With HISS, we obtain for O interstitial near the amorphous Hf₀.₅Zr₀.₅O₂/amorphous SiO₂ interface (4.0 Å from interface 1 inside amorphous Hf₀.₅Zr₀.₅O₂, coordinated by 3 Hf + 1 O in the +2 charge state and by 1 Hf + 1 Si in the -2 state) (remark: one site in one model; includes a wider rearrangement of the stack; the defect moves or rebonds away from this site; not converged with the cell's size; its depth differs with its charge; the same calculation in HSE06 missed its lab check) a thermodynamic transition level ε(0/-2) relative to the valence band maximum of amorphous Hf₀.₅Zr₀.₅O₂ of 2.01 eV.